{"compound": "AlGa₂Sr₂", "space_group": "C2/m", "method": "MACE-MPA-0 (machine-learned potential)", "ΔHf [eV per atom]": -0.40}
{"compound": "Ti5ZnGa2", "space_group": "I4/mmm", "method": "DFT (PBEsol)", "ΔHf [eV per atom]": -0.33}
{"compound": "Mg₂Si (magnesium silicide)", "space_group": "P-62m", "method": "HSE06 hybrid DFT", "remark": "doubtful: it includes the strain energy of another functional's geometry", "ΔHf [eV per atom]": -0.11, "expt.": "Mg2Si (cubic, Fm-3m): formation enthalpy = -63.59 kJ/mol"}
{"compound": "BiInMnZr₆", "space_group": "P-6", "method": "DFT (PBEsol)", "ΔHf [eV per atom]": -0.30}
{"compound": "In₂NZr₆", "space_group": "Fm-3m", "method": "HSE06 hybrid DFT", "remark": "doubtful: it includes the strain energy of another functional's geometry", "ΔHf [eV per atom]": -0.61}
{"compound": "AlNbNiRu", "space_group": "F-43m", "method": "DFT (PBEsol)", "ΔHf [eV per atom]": -0.43}
{"compound": "TiNbCAs", "space_group": "P-3m1", "method": "PET-MAD-S 1.6 (machine-learned potential)", "ΔHf [eV per atom]": -0.93}
{"compound": "Mo₃Nb₂W₄", "space_group": "P-3m1", "method": "PET-OMAD-S (machine-learned potential)", "ΔHf [eV per atom]": -0.04}
{"compound": "InSn", "space_group": "P-6m2", "method": "r2SCAN meta-GGA", "ΔHf [eV per atom]": 0.13}
{"compound": "AgHfZn", "space_group": "P4/nmm", "method": "DFT-LDA", "remark": "doubtful: it includes the strain energy of another functional's geometry", "ΔHf [eV per atom]": -0.10}
{"compound": "MoW₆", "space_group": "I4/mmm", "method": "HSE06 hybrid DFT", "remark": "doubtful: it includes the strain energy of another functional's geometry", "ΔHf [eV per atom]": 0.00}
{"compound": "N₇Sc₆Y", "space_group": "Immm", "method": "r2SCAN meta-GGA", "ΔHf [eV per atom]": -2.13}
{"compound": "Hf2VGe2", "space_group": "P4/mbm", "method": "r2SCAN meta-GGA", "ΔHf [eV per atom]": -0.64}
{"compound": "Mg3Y3Au2Ga", "space_group": "P-62m", "method": "r2SCAN+SOC", "remark": "doubtful: it includes the strain energy of another functional's geometry", "ΔHf [eV per atom]": -0.69}
{"compound": "Cl₅CsPb₂", "space_group": "Immm", "method": "r2SCAN meta-GGA", "ΔHf [eV per atom]": -1.64}
{"compound": "ordered Cs₀.₅K₀.₅HBr₂", "space_group": "I422", "method": "SCAN", "ΔHf [eV per atom]": -1.24}
{"compound": "Ca₃FeO₄", "space_group": "Pm-3m", "method": "AM05", "remark": "doubtful: it includes the strain energy of another functional's geometry", "ΔHf [eV per atom]": -2.30}
{"compound": "CoPdTiZr", "space_group": "P4mm", "method": "DFT (PBEsol)", "ΔHf [eV per atom]": -0.50}
{"compound": "Y6NiGe2", "space_group": "P-62m", "method": "OFR2", "ΔHf [eV per atom]": -0.53}
{"compound": "Sb₂VZr₆", "space_group": "P-62m", "method": "WC", "remark": "doubtful: it includes the strain energy of another functional's geometry", "ΔHf [eV per atom]": -0.45}
{"compound": "Sn6Te5", "space_group": "C2/m", "method": "PET-OMAD-S (machine-learned potential)", "ΔHf [eV per atom]": -0.18}
{"compound": "GeO₆Ti₂", "space_group": "C2/c", "method": "DFT (PBEsol)", "ΔHf [eV per atom]": -2.56}
{"compound": "Pb₆STe₅", "space_group": "C2/m", "method": "MACE-MPA-0 (machine-learned potential)", "ΔHf [eV per atom]": -0.44}
{"compound": "ordered Mn₂Co₄AlSn₀.₅Si₀.₅", "space_group": "C2/m", "method": "DFT (PBEsol)", "ΔHf [eV per atom]": -0.32}
{"compound": "BiC₂GaSc₄", "space_group": "P-6m2", "method": "HSE06 hybrid DFT", "remark": "doubtful: it includes the strain energy of another functional's geometry", "ΔHf [eV per atom]": -0.75}
{"compound": "BeHg₂Te₅Zn₂", "space_group": "Pm", "method": "PET-OMAD-S (machine-learned potential)", "ΔHf [eV per atom]": -0.24}
{"compound": "BaMgO₈S₂", "space_group": "R-3", "method": "r2SCAN+D3(BJ)", "remark": "doubtful: it includes the strain energy of another functional's geometry", "ΔHf [eV per atom]": -2.31}
{"compound": "CrFe5Ni6", "space_group": "C2/m", "method": "DFT (PBEsol)", "remark": "doubtful", "ΔHf [eV per atom]": -0.03}
{"compound": "BeCdP₄SiSn", "space_group": "I-4", "method": "PBEsol+D3", "ΔHf [eV per atom]": -0.20}
{"compound": "CdSn5TeS5", "space_group": "Cm", "method": "WC", "remark": "doubtful: it includes the strain energy of another functional's geometry", "ΔHf [eV per atom]": -0.45}
{"compound": "ordered Sr₀.₂₅Ca₀.₇₅Mg", "space_group": "P4/mmm", "method": "DFT-LDA", "remark": "doubtful: it includes the strain energy of another functional's geometry", "ΔHf [eV per atom]": -0.07}
{"compound": "GeSSc₆Te₄", "space_group": "C2/m", "method": "r2SCAN+SOC", "remark": "doubtful: it includes the strain energy of another functional's geometry", "ΔHf [eV per atom]": -1.40}